Computed values

| Crystal | Case | Functional | Remark | Shortest Zn–O bond [angstrom] | Largest bonded Zn–O distance [angstrom] |
|---|---|---|---|---|---|
| hydroxylated wurtzite ZnO(0001), with 5.6 bridging OH per nm² | surface Zn atom (bonded to 4 O; 1.2 Å below the adsorbate-free surface's top heavy atom; one of 2 alike) beside the adsorbed product of the step O-H* + In(acac)3 → O-In(acac)2* + Hacac, coverage 0.92 per nm² | r²SCAN+rVV10 | the slab has an unscreened polarization field; the product may have lower forms | 1.98 | 2.06 |